Calculated properties

| Formula | Space group | Case | Method | Remark | Result |
|---|---|---|---|---|---|
| bare (0001) face of ruthenium | - | reaction Hf(NMe2)4 → C8H23HfN4* + H* (by C-H scission; Hf(NMe2)4 = tetrakis(dimethylamido)hafnium) at a full inhibitor layer of trichloro(propyl)silane (bound by Si(nPr)Cl3 → SiC3H7Cl* + 2 Cl*; 1.3 per nm²), 1.57 nm² periodic slab, gas held at 10 Pa | transition-state theory on r2SCAN+rVV10 | not checked against measurements; assumes that the H is carried off; with estimated vibrations | log10 of the net rate per site in s⁻¹, ignoring competing reactions (150 °C) 4.1; log10 of the net rate per site in s⁻¹, ignoring competing reactions (250 °C) 4.1; log10 of the net rate per site in s⁻¹, ignoring competing reactions (350 °C) 4.0 |
| InGaZnO$_4$ quenched into the amorphous state at 270 K ps⁻¹ | - | Zn atom (neighbours O at 2.06, 2.08, 2.26 and 2.31 Å; H at 1.67 Å; nearest metal Zn at 3.14 Å; 1.67 Å from the defect) at an O vacancy holding two H (charge 0; as two H on metals; the missing O was bonded to 2 In and 2 Zn; nearest metals Zn at 1.8 Å, Zn at 2.0 Å, In at 2.2 Å, Ga at 3.4 Å and Ga at 3.5 Å) | HSE06 on r2SCAN geometries | such values missed their lab check; a learned potential made the glass; includes a lasting rearrangement of the glass | quadrupole coupling C_Q of ⁶⁷Zn -19.4 MHz; field-gradient asymmetry η 0.38 |
| InMe3 adsorbed on Si(100)-(2×1), with one H on each dimer atom | - | molecularly adsorbed at 0.85 per nm² | RPA+rSE@PBEsol//r2SCAN+rVV10 | not checked against measurements; at best metastable, as a reacted form is lower in r2SCAN+rVV10 | adsorption energy (negative if bound) -0.51 eV |
| α-quartz SiO$_2$ | P3$_2$21, No. 154 | Fe on the Si site (Fe$_\text{Si}$), charge -2, spin 2, about C2 symmetry, nucleus: Fe with 4 O at 1.95 Å, part of the defect and with the most spin | r2SCAN on HSE06 geometries | transition-metal guests' couplings missed their lab check; the orbital term is left out, and may be large | isotropic ⁵⁷Fe hyperfine coupling a -16.6 MHz; axial ⁵⁷Fe hyperfine coupling b (A∥ = a + 2b) 5.60 MHz |
| c-BN | - | B vacancy (V$_\text{B}$), charge -1, spin 1, about Cs symmetry, nucleus: N with 3 B at 1.51 to 1.52 Å, with the most spin, mean of 2 alike | r2SCAN on HSE06 geometries | in a test radical the isotropic part was over 25% off the all-electron value | isotropic ¹⁴N hyperfine coupling a 33.8 MHz; axial ¹⁴N hyperfine coupling b (A∥ = a + 2b) 16.1 MHz |
| hydroxylated m-HfO$_2$($\bar{1}$11), OH_t = 2.3 nm⁻² and OH_br = 2.3 nm⁻² (t = terminal, br = bridging) | - | reaction O-H* + HfCl4 → O-HfCl3* + HCl (first ligand exchange), 1.31 nm² slab cell | rev-vdW-DF2//r2SCAN+rVV10 | not checked against measurements | reaction energy (from the separated reactants to the separated products) -1.46 eV; reaction energy (from the separated reactants to the adsorbed products, before desorption) -1.73 eV; desorption energy of the gaseous product 0.27 eV |
| gas-phase dissociation ZnH(iPr) → Zn(iPr) + H | - | - | B2GP-PLYP-D3(BJ)//ωB97X-D3(BJ) | not checked against measurements | bond dissociation energy at 0 K 3.14 eV |